First-principles data

We ran r²SCAN+SOC on a neutral He_i center in Cs2MgPb in Cmcm (32-atom supercell, elemental reference states) (remark: doubtful: it includes the strain energy of another functional's geometry) and found that its formation energy is 0.47 eV.

When a neutral v_Cd center (site 2 of 3) in CdS in R3m (S-rich limit, 24-atom supercell) is calculated with MACE-MPA-0 (machine-learned potential), the formation energy is 1.75 eV.

When a neutral In vacancy (site 2 of 2) in In3AlAs2Sb2 in Fmm2 (32-atom cell, from the pure elements) is calculated with PBEsol, the formation energy is 2.44 eV.

When a neutral H_i center in Zr5Cu3 in P4/mmm (Cu-rich limit, 32-atom supercell) is calculated with HSE06 (remark: doubtful: it includes the strain energy of another functional's geometry), the formation energy is -0.69 eV.

We ran PBEsol on a neutral v_Se center (site 2 of 5) in ordered Cd0.4Zn0.6Se in R3m (40-atom supercell, elemental reference states) and found that its formation energy is 3.56 eV.

We ran MACE-MPA-0 (machine-learned potential) on a neutral Cu_i center in BaSe2O5 in C2/c (32-atom supercell, elemental reference states) (remark: doubtful: it includes the strain energy of another functional's geometry) and found that its formation energy is 1.48 eV.

We ran HSE06 on a neutral v_Sr center (20-fold site) in SrPt3 in R-3m (Pt-rich limit, 36-atom supercell) (remark: doubtful: it includes the strain energy of another functional's geometry) and found that its formation energy is 1.36 eV.

We ran MS-PBEl on a neutral Zr_i center in Zr6MnIn2 in P-62m (27-atom supercell, elemental reference states) (remark: doubtful: it includes the strain energy of another functional's geometry) and found that its formation energy is 3.06 eV.

We ran PBEsol on a neutral v_In center in InGa2As2Sb in Cm (36-atom supercell, elemental reference states) and found that its formation energy is 2.85 eV.

We ran HSE06 on a neutral Ti_Ta center (site 1 of 3) in Ta3TiV2C6 in P3m1 (48-atom supercell, elemental reference states) (remark: doubtful: it includes the strain energy of another functional's geometry) and found that its formation energy is -0.93 eV.

We ran r²SCAN on a neutral v_Ni center (4-fold site) in Zr2CoNi3Si4 in P-4m2 (40-atom supercell, elemental reference states) (remark: doubtful) and found that its formation energy is 2.15 eV.

We ran HSE06 on a neutral Sn-on-S antisite (next to 5 Pb) in Pb3SnS4 in Amm2 (24-atom cell, from the pure elements) (remark: doubtful: it includes the strain energy of another functional's geometry) and found that its formation energy is 3.33 eV.

We ran SOGGA on a neutral v_Cu center (next to 1 Al, 4 Cu and 4 Ti) in TiCu2Al in P4mm (48-atom supercell, elemental reference states) (remark: doubtful: it includes the strain energy of another functional's geometry) and found that its formation energy is 1.45 eV.

When a neutral F_i center in ReAgF6 in R-3 (32-atom supercell, elemental reference states) is calculated with SevenNet-0 (machine-learned potential), the formation energy is -1.83 eV.

When a neutral Hf_Nb center (site 1 of 2) in HfNb2VN4 in P3m1 (32-atom supercell, elemental reference states) is calculated with MACE-MPA-0 (machine-learned potential), the formation energy is -1.20 eV.

We ran r²SCAN on a neutral Y_W center in YWN3 in R3c (40-atom supercell, elemental reference states) and found that its formation energy is 3.49 eV.

When a neutral As_Ga center in RaGaAs in P3m1 (27-atom supercell, elemental reference states) is calculated with HSE06 (remark: doubtful: it includes the strain energy of another functional's geometry), the formation energy is 0.28 eV.

We ran HSE06 on a neutral N_i center in Rh2CuGe in Fm-3m (32-atom supercell, elemental reference states) (remark: doubtful: it includes the strain energy of another functional's geometry) and found that its formation energy is 3.39 eV.

We ran rVV10 on a neutral v_Se center (site 3 of 7) in ordered HfS0.25Se1.75 in Pm (24-atom supercell, elemental reference states) (remark: doubtful) and found that its formation energy is 3.70 eV.

When a neutral H_i center in LaPdIn4Ga2 in P4/mmm (32-atom supercell, elemental reference states) is calculated with PBEsol (remark: doubtful: a label or description may not fit the structure that was computed), the formation energy is 0.52 eV.

We ran HSE06 on a neutral K interstitial in K2CuBr3 in Pnma (48-atom cell, from the pure elements) (remark: doubtful: it includes the strain energy of another functional's geometry) and found that its formation energy is 1.70 eV.

When a neutral v_In center (site 2 of 3) in In3Ga4Sb7 in P1 (28-atom supercell, elemental reference states) is calculated with HSE06 (remark: doubtful: it includes the strain energy of another functional's geometry), the formation energy is 2.98 eV.

When a neutral Co_B center in MgCoB in P4/nmm (24-atom supercell, elemental reference states) is calculated with r²SCAN, the formation energy is 2.52 eV.

We ran PBEsol+D3(BJ) on a neutral v_Rb center (next to 8 Rb and 6 Sb) in Rb5AgSb2 in R-3m (32-atom supercell, elemental reference states) (remark: doubtful: it includes the strain energy of another functional's geometry) and found that its formation energy is 1.42 eV.